First-principles data

| compound | system | functional | remark | result |
|---|---|---|---|---|
| methylated a-SiO2 slab modeling SiOCH, bearing 2.8 Si-CH3 groups and 1.4 OH groups per nm² | reaction [C2H3O2]* + RuCp2 → C5H5* + [C2H3O2]Ru(C5H5) (RuCp2 = bis(cyclopentadienyl)ruthenium) at a full inhibitor layer of acetic acid (bound by AcOH + OH* → C2H3O2* + H2O; 0.7 per nm²), 1.45 nm² surface unit cell, gas-phase pressure of 10 Pa | transition-state theory on optB88-vdW//r2SCAN+rVV10 | not checked against measurements; a higher saddle may lie on the way; from a constrained structure, not a true saddle; one patch of a glass that a learned potential made; the slab may have a lower form; with estimated vibrations | common logarithm of the forward reaction rate coefficient (per second, from the adsorbed state) at 250 °C -20.9 |
| Ru (0001), bare | reaction [C5H7O2]* + Ru(cymene)(chd) → [C5H7O2]Ru(cymene)* + chd (Ru(cymene)(chd) = (1,3-cyclohexadiene)(p-cymene)ruthenium) at a full inhibitor layer of acetylacetone (enol) (bound by Hacac → C5H7O2* + ½ H2; 2.5 per nm²), less one molecule per cell,, 1.57 nm² surface unit cell, gas-phase pressure of 10 Pa | transition-state theory on rev-vdW-DF2//r2SCAN+rVV10 | not checked against measurements; from a constrained structure, not a true saddle; the true top may be higher; with estimated vibrations | common logarithm of the forward reaction rate coefficient (per second, from the adsorbed state) at 250 °C 1.8 |
| a-Al2O3 with a surface OH coverage of 7.2 per nm² | reaction O-H* + Mo(NtBu)2(NMe2)2 → O-Mo(NtBu)2(NMe2)* + HNMe2 (Mo(NtBu)2(NMe2)2 = bis(tert-butylimido)bis(dimethylamido)molybdenum) at a full inhibitor layer of ethanol (bound by EtOH + OH* → C2H5O* + H2O; 5.4 per nm²), 1.11 nm² surface unit cell, gas-phase pressure of 10 Pa | transition-state theory on ωB97M-V//r2SCAN+rVV10 | not checked against measurements; a surface atom is drawn up, over an unknown barrier; an unconfirmed saddle; crowded by its periodic images; one patch of a glass that a learned potential made; the slab has a lower form; with estimated vibrations | common logarithm of the forward reaction rate coefficient (per second, from the adsorbed state) at 250 °C -15.2 |
| amorphous Si3N4 film surface with NH2 and NH site densities of 4.3 and 4.3 nm⁻², respectively | reaction [C2H3O2]* + MoO2Br2 → Br* + [C2H3O2]MoO2Br at a full inhibitor layer of acetic acid (bound by AcOH + NH2* → C2H3O2* + NH3; 4.3 per nm²), less one molecule per cell,, 1.16 nm² surface unit cell, gas-phase pressure of 10 Pa | transition-state theory on rev-vdW-DF2//r2SCAN+rVV10 | not checked against measurements; from a constrained structure, not a true saddle; its edge-sharing tetrahedra may be unusually reactive; one patch of a glass that a learned potential made; the slab has a lower form; with estimated vibrations | common logarithm of the forward reaction rate coefficient (per second, from the adsorbed state) at 400 °C -1.8 |
| a-HfO2 with a surface OH coverage of 6.7 per nm² | reaction O-H* + HfCp(OMe)3 → O-Hf(C5H5)(OMe)2* + MeOH (HfCp(OMe)3 = (cyclopentadienyl)trimethoxohafnium) at a full inhibitor layer of bis(dimethylamino)dimethylsilane (bound by SiMe2(NMe2)2 + H* → SiC4H12N* + C2H7N; 1.7 per nm²), 1.19 nm² surface unit cell, gas-phase pressure of 10 Pa | transition-state theory on rev-vdW-DF2//r2SCAN+rVV10 | not checked against measurements; from a constrained structure, not a true saddle; includes a rearrangement of the surface; one patch of a glass that a learned potential made; the top may be a constrained point on the way into the layer; with estimated vibrations | common logarithm of the forward reaction rate coefficient (per second, from the adsorbed state) at 250 °C -1.7 |
| W (110), bare | reaction [C2H6N]* + Ru(EtCp)2 → EtCp* + [C2H6N]Ru(EtCp) (Ru(EtCp)2 = bis(ethylcyclopentadienyl)ruthenium) at a full inhibitor layer of bis(dimethylamino)dimethylsilane (bound by SiMe2(NMe2)2 → SiC4H12N* + C2H6N*; 1.3 per nm²), 1.48 nm² surface unit cell, gas-phase pressure of 10 Pa | transition-state theory on rev-vdW-DF2//r2SCAN+rVV10 | not checked against measurements; from a constrained structure, not a true saddle; with estimated vibrations | common logarithm of the forward reaction rate coefficient (per second, from the adsorbed state) at 250 °C -30.7 |
| Cu (111), bare | reaction HfCp(NMe2)3 → Hf(C5H5)(NMe2)2* + NMe2* (HfCp(NMe2)3 = (cyclopentadienyl)tris(dimethylamido)hafnium) at a full inhibitor layer of 1,2,4-triazole (bound by triazole → C2H2N3* + ½ H2; 5.4 per nm²), 1.48 nm² surface unit cell, gas-phase pressure of 10 Pa | transition-state theory on optB88-vdW//r2SCAN+rVV10 | not checked against measurements; a lower path may exist; an unconfirmed saddle; the inhibitors move aside, over an unknown barrier; with estimated vibrations | common logarithm of the forward reaction rate coefficient (per second, from the adsorbed state) at 250 °C -14.1 |